DFT results

## triclinic C$_{34}$H$_{44}$ (space group No. 2), at 4.5 GPa
r2SCAN+D3(BJ) results
calculated E$_{g}$: 1.28 eV